r²SCAN+rVV10 predicts that hexagonal BN(0001) grown on trigonal SrZn2As2(0001) has an interface separation energy of 0.419 J m-2, a shortest interatomic distance across the interface of 2.92 angstrom and an interface dipole (ID) of -0.865 eV.
r²SCAN+rVV10 predicts that cubic ScRh3(111) grown on cubic Rh(111) has an interface separation energy of 5.00 J m-2, a shortest interatomic distance across the interface of 2.66 angstrom and a ΔΦ (ScRh3 relative to Rh) of -0.857 eV.
r²SCAN+rVV10 gives cubic TiN(100) grown on cubic CaSe(100), coincidence cell 2 (remark: this method failed a lab check: work of separation) an interface separation energy of 0.586 J m-2.
r²SCAN+rVV10 predicts that hexagonal NiAs(10-10) grown on orthorhombic TiSi(110) has an interface separation energy of 2.66 J m-2, a shortest interatomic distance across the interface of 2.30 angstrom and a ΔΦ (NiAs relative to TiSi) of 0.969 eV.
r²SCAN+rVV10 gives orthorhombic TiGe2(010) grown on rhombohedral Ga2O3(0001) (remark: this method failed a lab check: work of separation) an interface separation energy of 1.11 J m-2.
r²SCAN+rVV10 gives cubic TbZn(110) grown on monoclinic SrBi2O4(100) (remark: this method failed a lab check: work of separation) an interface separation energy of 1.22 J m-2.
r²SCAN+rVV10 gives Pnnm Pd2B(110) on Pnma ZrGe(001) an interface separation energy of 2.89 J m-2, a shortest interatomic distance across the interface of 2.29 angstrom and a ΔΦ (Pd2B relative to ZrGe) of 0.576 eV.
r²SCAN+rVV10 predicts that cubic V(110) grown on cubic FeRh(110) has an interface separation energy of 5.94 J m-2 and a shortest interatomic distance across the interface of 2.51 angstrom.
r²SCAN+rVV10 gives orthorhombic ScAlN2(110) [wurtzite (10-10)] grown on trigonal SiO2(01-11) an interface separation energy of 2.01 J m-2, a shortest interatomic distance across the interface of 1.70 angstrom and an interface dipole (ID) of -0.824 eV.
r²SCAN+rVV10 gives Mo(110) in contact with TaC(001) (rock salt type) a work of interfacial separation per unit area of 3.80 J m-2, a W_adh (upper limit 2 × metal surface energy) of 3.80 J m-2, a Young contact angle θ_Y of 82.6 ° and an interfacial distance of 1.64 angstrom.
r²SCAN+rVV10 predicts that cubic Na(110) grown on tetragonal Nb5Te4(100) has an interface separation energy of 0.489 J m-2, a shortest interatomic distance across the interface of 3.10 angstrom and a ΔΦ (Na relative to Nb5Te4) of -1.17 eV.
r²SCAN+rVV10 gives tetragonal In(101) grown on cubic NbIr3(100), coincidence cell 3 an interface separation energy of 3.81 J m-2, a shortest interatomic distance across the interface of 2.71 angstrom and a ΔΦ (In relative to NbIr3) of -0.974 eV.
r²SCAN+rVV10 predicts that trigonal ZrSe2(0001) grown on trigonal MgAl2C2(0001) has an interface separation energy of 0.493 J m-2, a shortest interatomic distance across the interface of 2.90 angstrom and an interface dipole (ID) of 1.28 eV.
r²SCAN+rVV10 gives cubic TmMg(100) grown on cubic TaN(100), coincidence cell 2 an interface separation energy of 2.61 J m-2, a shortest interatomic distance across the interface of 2.13 angstrom and a ΔΦ (TmMg relative to TaN) of 0.0161 eV.
r²SCAN+rVV10 gives trigonal Co2AlSi2(01-11) grown on tetragonal BaTiO3(100) (remark: this method failed a lab check: work of separation) an interface separation energy of 1.60 J m-2.
r²SCAN+rVV10 predicts that cubic Ag(111) grown on tetragonal RbAlF4(001) (remark: this method failed a lab check: work of separation) has an interface separation energy of 0.172 J m-2.